Re solute at the Σ19 (116)/[1-10] symmetrical tilt grain boundary of bcc Mo, one solute per 0.61 nm² of GB, occupying the Mo site that is most compressed | r2SCAN (remark: this method missed its lab check) | segregation energy from a substitutional site in bulk Mo (negative if bound) -0.51 eV
silver at the coincidence-lattice interface of molybdenum (110) with the titanium-terminated (111) face of TiN, one solute per 0.98 nm² of interface, lattice-matched at 14:13 surface cells with a 0.8° twist, mismatch strain of 0.2% and -2.7% taken up by TiN | RPBE (remark: not checked against measurements; an idealized interface, with no sites tried inside the TiN) | segregation energy from a substitutional site in bulk Mo (negative if bound) (most stable site) -0.66 eV
S-segregated Mo(110)/Ru(0001) coincidence interface, substituting on the most open Mo site, one solute atom per 1.05 nm², matched at 15:16 surface cells, rotated by 24.7°, Ru strained by 3% and 0.9% | r2SCAN (remark: not checked against measurements; an idealized interface, with no sites tried inside the Ru) | segregation energy from a substitutional site in bulk Mo (negative if bound) -1.31 eV
Cu at the coincidence interface of Mo(110) with β-Si3N4(0001), substituting on the most compressed Mo site, one solute atom per 1.05 nm², matched at 15:2 surface cells, rotated by 19.5°, Si3N4 strained by 3.6% and 1.5% | r2SCAN (remark: not checked against measurements; an idealized interface, with no sites tried inside the Si3N4) | segregation energy from a substitutional site in bulk Mo (negative if bound) 0.12 eV
aluminum at the coincidence-lattice interface between Mo(110) and bcc Ta(110), 1 solute per 0.63 nm², 9:8 surface unit cell match, twist angle 19.5°, Ta strain 1.1% and 1.1% | PBEsol (remark: not checked against measurements; an idealized interface, with no sites tried inside the Ta; an atom of the conductor has entered the other material) | segregation energy from a substitutional site in bulk Mo (negative if bound) (most stable site) 0.14 eV
tantalum segregated at the Mo(110)∥N-terminated wz-AlN(000-1) coincidence interface, substitutional at the Mo site under greatest compression, 0.84 nm² per solute, 6:5 supercell matching, rotation 19.5°, in-plane strain in AlN of 1.4% and -0.6% | r2SCAN (remark: not checked against measurements; an idealized interface, with no sites tried inside the AlN) | segregation energy from a substitutional site in bulk Mo (negative if bound) 0.01 eV